DFT results

* tetragonal Sc₂FePt(110) slab in P4/mmm, no. 123, d_slab = 11.2 Å: PET-OMat-S (machine-learned potential) E_surf 1.4 J/m^2
* tetragonal Mg₂Pd₃Zn(110) slab in P4/mmm, no. 123, d_slab = 4.2 Å: HSE06 (remark: doubtful: it includes the strain energy of another functional's geometry) E_surf 1.2 J/m^2